Task: estimate the rev-vdW-DF2 result for Mo((CH3)3CN)2(N(CH3)2)2 adsorbed on Mo(321) precovered with 5.4 CO per nm² (1.67 nm² cell) (remark: this method missed its lab check on clean surfaces; an adsorbed state may be short-lived).
Answer: weakening of adsorption relative to the clean surface (positive if weaker) 1.32 eV

Q: What does optB88-vdW//rev-vdW-DF2 give for atomic H adsorbed on Ru(10-15) precovered with 0.6 cymene per nm² (1.69 nm² cell, cymene: p-cymene) (remark: the same calculation in rev-vdW-DF2 missed its lab check on clean surfaces; the search may have missed a lower arrangement of the layer; the clean surface's cell may differ in width)?
A: The weakening of adsorption relative to the clean surface (positive if weaker) is -0.07 eV.